First-principles data

Ba₂SrHf₃O₉ in Amm2, #38 (at the lattice parameters of Ba₂SrTi₃O₉) was studied in DFT (PBE) (remark: doubtful), where its mh* (harmonic average over directions) equals 1.105 m₀.
Within DFT (PBE), ordered ScIn₀.₅Al₀.₅O₃ in R3, #146 (remark: doubtful) is found to have a mh* (harmonic average over directions) of 1.797 m₀.